First-principles data

## silicon (100) surface in the 2×1 reconstruction with one fluorine atom at each end of every dimer, etch step (*Si)2(*SiF)Si• + FNO(g) → (*Si)2(*SiF)SiF + NO(g) (the dangling bond taking F from FNO), lateral cell size: 1.18 nm²
r²SCAN+rVV10 results
remark: this method missed its lab check on barriers; no saddle was found; semilocal DFT tends to lower or remove radicals' barriers
ΔE‡ relative to the initial state of the path: 0.00 eV

## (0001)-oriented α-quartz (SiO$_{2}$) with 9.7 × 10¹⁴ geminal surface hydroxyls per cm², etch step (*O)SiF3 + COF2(g) → *OCOF + SiF4(g) (COF2 breaking the last Si-O back bond; once the site has reacted with 1 HF), lateral cell size: 1.44 nm²
r²SCAN+rVV10 results
remark: this method missed its lab check on barriers
E$_{a}$ (from the adsorbed state): 2.68 eV
relative TS energy (separated reactants = 0): 2.37 eV
backward activation energy E$_{a}$,b (adsorbed products as reference): 2.61 eV